First-principles data

compound	symmetry	system	functional	remark	result
polar orthorhombic (Pca21) ZrO2 with Si on 6.25% of the cation sites and uncompensated vacancies on 1.56% of the O sites	-	stress-free, one quasi-random Zr30Si2O63 cell, uniform polarization reversal through the tetragonal structure	r2SCAN+rVV10	-	volume per cation site (at the transition state) 33.83 Å³; calculated band gap (at the transition state) 1.27 eV
monoclinic ScAl7N8	Cm	C-for-Al substitution, chemically ordered alloy, 2a site, 4 N neighbors, mean bond length 1.91 Å, elemental reservoirs	r2SCAN with HSE06 band edges	not checked against measurements	formation energy with Fermi level in mid gap 6.61 eV; most stable charge with Fermi level in mid gap 1 e
gaseous SnMe3(NCO)	-	name: (isocyanato)trimethyltin	ωB97M-V without VV10//ωB97X-D3(BJ)	-	dipole moment 4.63 D
bare Si(001)-2×1 surface	-	reaction Ge2H6(g) → Ge2H5* + H* (dissociative adsorption) at neighbouring atoms of two dimers in one row (bare Si and bare Si), surface supercell of 2.36 nm²	transition-state theory on rev-vdW-DF2//r2SCAN+rVV10	r2SCAN+rVV10 missed its lab check on barriers	log10 of the rate of crossing the barrier in s⁻¹ (from the gas at 1 Torr, per free site, 400 °C) 4.2; log10 of the rate of crossing the barrier in s⁻¹ (from the gas at 1 Torr, per free site, 600 °C) 3.5; log10 of the rate of crossing the barrier in s⁻¹ (from the gas at 1 Torr, per free site, 800 °C) 3.1; log10 of the rate of crossing the barrier in s⁻¹ (from the gas at 1 Torr, per free site, 1000 °C) 2.8; log10 of the rate constant of crossing the barrier in s⁻¹ (from the adsorbed state, 400 °C) 10.7; log10 of the rate constant of crossing the barrier in s⁻¹ (from the adsorbed state, 600 °C) 10.9